First-principles data

formula & space group & case & method & remark & result & observed \\
\hline
hafnium zirconium niobium nitride (HfZrNbN3) & Imm2, #44 & (010) surface plane, d_slab = 6.7 Å & DFT-PBEsol & - & surface energy 1.65 J/m2 & - \\
Ag & - & neutral native Ag interstitial (Ag(i)), 27-atom cell, chemical potentials of the pure elements & DFT-PBEsol & doubtful & defect formation energy 4.78 eV & - \\
intermetallic NbMo5 & - & (100)-oriented slab, ~8 Å thick ({111} of the parent cubic lattice), outermost Mo replaced by Ta & r²SCAN+SOC & - & density of states within about 0.2 eV of the Fermi level 0.893 states/eV per atom & - \\
NbMoS2Se2 & P-6m2 & neutral Nb-on-Mo antisite, 24-atom cell & DFT (LDA) & doubtful & density of states within about 0.4 eV of the Fermi level 0.523 states/eV per atom & - \\
gallium aluminum nitride (GaAl7N8) & Pmm2, #25 & neutral Al monovacancy (V(Al)) (site 2 of 5), 32-atom supercell & DFT-PBEsol & doubtful: the moment doesn't fit the electron count, so bands are partly filled on this k-mesh & net spin moment of the cell 2.499 μB; largest spin moment on one atom 0.448 μB & - \\
molybdenum aluminum silicide (MoAlSi) & P3212, #153 & Al-site Sn (Sn(Al)), sublattice concentration 1/9 & MS2 & - & density of states within about 0.4 eV of the Fermi level 0.450 states/eV per atom & - \\
ilmenite-type ZnSnO3 & - & Sn-site Al (Al(Sn)), sublattice concentration 1/8 & PBE+D3(BJ) & - & net spin moment of the cell 0.999 μB; largest spin moment on one atom 0.102 μB & - \\
Zr2AlN & P63/mmc & neutral N vacancy, 32-atom cell & DFT-PBEsol & - & mean outward shift of the defect site's first shell of neighbours 0.057 Å; largest shift of a host atom 0.059 Å & - \\
Al4Se3S & P3m1, #156 & neutral native Al interstitial (Al(i)), 32-atom supercell & DFT-HSE06 & - & calculated widest gap near the Fermi level 0.294 eV; calculated gap between filled and empty levels 0.000 eV & - \\
rutile NiF2 & P42/mnm, #136 & ε_biaxial = -0.8%, strain plane (001) & PBE0 & - & calculated widest gap near the Fermi level 6.800 eV; calculated gap between filled and empty levels 6.800 eV; largest spin moment on one atom 1.749 μB & unstrained NiF2 (P42/mnm): band gap = 9.0 eV; unstrained NiF2 (rutile, P42/mnm): ordered moment = 2 μB (for Ni) \\
niobium sulfide (NbS2) & P42/mnm, #136 & (100) surface plane, d_slab = 12.0 Å & DFT (LDA) & - & density of states within about 0.2 eV of the Fermi level 0.721 states/eV per atom & - \\
CoNiGeSi3 & R3m, #160 & - & DFT-r2SCAN & - & density of states within about 0.2 eV of the Fermi level 0.195 states/eV per atom & - \\
(11-20)-oriented Al3AsSb2 surface & P3m1, #156 & d_slab = 8.5 Å & DFT-PBEsol & - & electron affinity 4.28 eV & - \\
α′-Ag3In & Pm-3m & neutral In interstitial, 32-atom cell, In-rich & DFT-r2SCAN & doubtful: it includes the strain energy of another functional's geometry & defect formation energy 1.37 eV & - \\
GeSiO4 & C2221 & (110) surface, 5.1 Å film & HSE06@PBE & - & calculated smallest direct gap 6.043 eV & - \\
Zr3Se2S4 & P-1, #2 & 2D slab, thickness of 2 layers & HSE06@PBE & - & calculated smallest direct gap 2.324 eV & - \\